Calculations on Be3La2P4 (P-6m2, hexagonal) with PET-MAD-S 1.6 (machine-learned potential) yield an enthalpy of formation of -0.81 eV atom⁻¹.
Calculations on Ba2MnFeO5 (Fmmm) with PBE+U yield an enthalpy of formation of -2.40 eV atom⁻¹.
With PBE, we obtain for ordered Ta0.4Nb0.6N (R-3m, rhombohedral) an enthalpy of formation of -0.95 eV atom⁻¹.
Calculations on Cs3Rb5O4 (Cm) (Cm order with 42% unlike pairs) with RPBE yield an enthalpy of formation of -1.03 eV atom⁻¹.
With r2SCAN, we obtain for SnTe (Cmcm, orthorhombic) (remark: doubtful: it includes the strain energy of another functional's geometry) an enthalpy of formation of -0.23 eV atom⁻¹. Experiment gives SnTe (Fm-3m) a formation enthalpy of -60.7 kJ/mol (298 K).
Calculations on SnPbO2 (Cmc21, orthorhombic) with rev-vdW-DF2 yield an enthalpy of formation of -1.29 eV atom⁻¹.
With PBE, we obtain for Fe6ZnGa (P2/m, monoclinic) an enthalpy of formation of 0.01 eV atom⁻¹.
Calculations on MgCuO2 (P21/m) with MACE-MPA-0 (machine-learned potential) yield an enthalpy of formation of -1.70 eV atom⁻¹.